formula; symmetry; system; method; result; measured
LiNbO3-type MnSnO3; -; -; DFT (PBEsol); "cell length a 5.363 Å; cell parameter along the c axis 14.07 Å"; -
CoNi3Al4; Fmmm; -; DFT (PBE); "cell length a 5.747 Å; b lattice parameter 8.169 Å; cell parameter along the c axis 16.36 Å"; -
MgZnO2; P3m1, No. 156; Ga at the Zn position (Ga_Zn) (site 3 of 3), 16.7% Ga doping; DFT-LDA; "cell length a 3.243 Å; cell parameter along the c axis 15.32 Å; average of the 4 shortest interatomic distances from the doping site 1.950 Å; volume change per atom 1.407 %"; -
MoN; Amm2; W substituting for Mo, under -3% of biaxial strain in the (10-10) plane, 12.5% W; DFT (PBEsol); "cell length a 2.741 Å; b lattice parameter 2.759 Å; cell parameter along the c axis 5.041 Å; average of the 6 shortest interatomic distances from the doping site 2.119 Å; volume change per atom 0.127 %"; -
Ti3Hf2C2N3; Cm, No. 8; Si at the C position (Si_C) (next to 3 Hf and 3 Ti), 25% Si doping; DFT (PBEsol); "cell length a 10.38 Å; b lattice parameter 3.147 Å; cell parameter along the c axis 7.767 Å; average of the 6 shortest interatomic distances from the doping site 2.401 Å; volume change per atom 5.766 %"; -
Te5Se4; P1, No. 1; Sb at the Se position (Sb_Se) (site 2 of 4), 1 of 16 replaced; DFT (PBEsol); "cell length a 6.931 Å; b lattice parameter 6.950 Å; cell parameter along the c axis 7.090 Å; average of the 2 shortest interatomic distances from the doping site 2.913 Å; volume change per atom 0.338 %"; -
MgZnSi2O6; R3; Ge substituting for Si (site 1 of 2), 1 in 8; DFT-LDA; "cell length a 4.746 Å; cell parameter along the c axis 13.56 Å; average of the 6 shortest interatomic distances from the doping site 1.884 Å; volume change per atom 1.263 %"; -
InGaN2; P3m1, No. 156; O at the N position (O_N) (next to 1 Ga and 3 In), biaxially strained by +1% in the ordered crystal's own (0001) plane, 1 out of 18; DFT (PBEsol); "cell length a 3.388 Å; cell parameter along the c axis 5.482 Å; average of the 4 shortest interatomic distances from the doping site 2.126 Å; volume change per atom 0.469 %"; -
AgCu2Sn; Pmn21, No. 31; In at the Sn position (In_Sn), 1 of 8 replaced; DFT (PBEsol); "cell length a 4.424 Å; b lattice parameter 4.992 Å; cell parameter along the c axis 5.537 Å; average of the 12 shortest interatomic distances from the doping site 2.796 Å; volume change per atom -0.249 %"; -
SC16 GaAs; -; -; DFT-LDA; "cell length a 6.889 Å; density ρ 5.876 g/cm3; mean nearest-neighbour distance 2.417 Å; minimum nearest-neighbour distance 2.417 Å"; GaAs (zincblende, F-43m): density 5.316 g/cm³ (300 K)
B1 MgS; -; As at the S position (As_S), 6.25% As doping; r2SCAN meta-GGA; "cell length a 5.226 Å; average of the 6 shortest interatomic distances from the doping site 2.656 Å; volume change per atom 1.305 %"; -
SnSiGe2; P3m1, No. 156; -; DFT (PBEsol); "cell length a 4.104 Å; cell parameter along the c axis 6.808 Å; density ρ 4.885 g/cm3; mean nearest-neighbour distance 2.498 Å; shortest distance between non-H atoms 2.469 Å"; -
In4PAsSb2; Pmm2, No. 25; -; DFT (PBEsol); "cell length a 4.437 Å; b lattice parameter 4.437 Å; cell parameter along the c axis 12.43 Å"; -
GaAlN2; Pmn21; -; DFT (PBE); "cell length a 3.174 Å; b lattice parameter 5.498 Å; cell parameter along the c axis 5.140 Å; density ρ 4.618 g/cm3; mean nearest-neighbour distance 1.917 Å; minimum nearest-neighbour distance 1.897 Å"; -
Cd2HgS2Se; P3m1, No. 156; -; DFT (PBE); "cell length a 4.275 Å; cell parameter along the c axis 10.46 Å; density ρ 5.699 g/cm3; mean nearest-neighbour distance 2.595 Å; minimum nearest-neighbour distance 2.567 Å"; -
Cd3BeS2Se2; Cmm2, No. 35; -; r2SCAN meta-GGA; "cell length a 8.067 Å; b lattice parameter 8.201 Å; cell parameter along the c axis 5.742 Å"; -